Computed values

We ran DFT-r2SCAN on two H at a single O vacancy site in amorphous In Ga Zn oxide with In, Ga and Zn in the atomic ratio 3:1:1 (mean over sites) (remark: a learned potential made the glass; not checked against measurements) and found that its minimum single-hop migration barrier of H among metal sites, q = 0 is 0.56 eV and its lowest single-step barrier from two metal-bound H atoms to one metal-bound H and a hydroxyl in charge state 0 is 1.23 eV.

When an H-occupied O vacancy in amorphous In-Ga oxide with In:Ga = 3:1 (mean over sites) is calculated with HISS (remark: a learned potential made the glass; not checked against measurements; in r2SCAN it would probably ionise first at some sites), the lowest saddle-point energy relative to the metal-bound H state for a single hop to a hydroxyl, q = +1 is 1.45 eV and the minimum single-hop migration barrier of H among metal sites, q = +1 is 1.64 eV.